First-principles data

crystal & case & method & remark & saddle-point energy relative to the isolated reactants [eV] & activation barrier from the adsorbed state [eV] \\
\hline
a-SiO$_{2}$ slab with 4.1 surface OH per nm² & reaction O-[C3H9Si]* + Hf(MeCp)2Me2 → O-Hf(MeCp)2Me* + [C3H9Si]Me (Hf(MeCp)2Me2 = dimethylbis(methylcyclopentadienyl)hafnium) at a full inhibitor layer of (dimethylamino)trimethylsilane (bound by SiMe3(NMe2) + H* → SiC3H9* + C2H7N; 2.8 per nm²), less one molecule per cell,, slab cell with a surface area of 1.45 nm² & r2SCAN+rVV10 & not checked against measurements; a higher saddle may lie on the way; from a constrained structure, not a true saddle; one patch of a glass that a learned potential made; the slab has a lower form & 2.51 & 3.35 \\